Calculated properties

Calculations on GeSb2S4 (R3m) (+1% [0001] uniaxial strain) with rVV10 (remark: doubtful: the gap is so narrow that the bands may be inverted) yield an average electron effective mass of 1.14 m_0.

Calculations on ordered Mg0.25Zn0.75O (Pmm2) (at 10 gigapascals) with GGA-PBEsol yield an average electron effective mass of 0.21 m_0.

Calculations on a two-dimensional structure of ordered Hf0.5Zr0.5S2 (uniaxial ΔL/L0 = +3% along the in-plane direction orthogonal to a shortest lattice vector) with GGA-PBE (remark: doubtful) yield an average electron effective mass of 0.46 m_0.

With r2SCAN meta-GGA, we obtain for CuBiSCl2 (Cmcm) an average electron effective mass of 0.46 m_0.

Calculations on HfSSe (C2/m) with optB88-vdW (remark: doubtful) yield an average electron effective mass of 0.47 m_0.

Calculations on LuGe2TaO6 (Fm-3m) with DFT-LDA yield an average electron effective mass of 0.28 m_0.

With GGA-PBE, we obtain for SiO2 (P6322) an average electron effective mass of 0.56 m_0. In the lab, SiO2 (amorphous) shows an electron mass of 0.5 m_e (film, tunnelling effective mass, thermally grown thin oxide, Fowler-Nordheim tunnelling).

With GGA-PBEsol, we obtain for KAgCl2 (P4/mmm) an average electron effective mass of 0.31 m_0.

Calculations on SnZnTe2 (Pmn21) with LAK yield an average electron effective mass of 0.16 m_0.

Calculations on ordered GeS0.25Se0.75 (Pm) (uniaxial [010] strain of +1%, laterally clamped) with GGA-PBE yield an average electron effective mass of 0.25 m_0.

Calculations on ZrTiCl8 (P2) (+1.5% biaxial strain in the (001) plane, other dimensions held) with PBE+D3(BJ) (remark: doubtful) yield an average electron effective mass of 6.03 m_0.

Calculations on GeBiSbS4 (Cm) with optB88-vdW yield an average electron effective mass of 0.39 m_0.